Calculated properties

the gas-phase dissociative ionization e⁻ + SnCp(OH) → SnCp⁺ + OH + 2 e⁻ / ωB97M-V//ωB97X-D3(BJ) (remark: not checked against measurements) / thermochemical threshold at 0 K: 9.12 eV
lanthanum-doped Hf0.5Zr0.5O2 in the polar Pca2_1 phase, La on 6.25% of cation sites with compensating V_O on 1.56% of O sites, (001) thin film under -3% epitaxial strain, equal biaxial, one Hf15Zr15La2O63 SQS supercell, single-domain, Cartesian 1 along the longest lattice vector of the polar cell, 3 along +P with fluorite as the zero of polarization / r2SCAN+rVV10 (remark: not checked against measurements) / piezoelectric coefficient e31: -0.52 C m⁻² / piezoelectric coefficient e32: -1.65 C m⁻² / piezoelectric coefficient e15: 0.03 C m⁻² / piezoelectric coefficient e24: 0.77 C m⁻²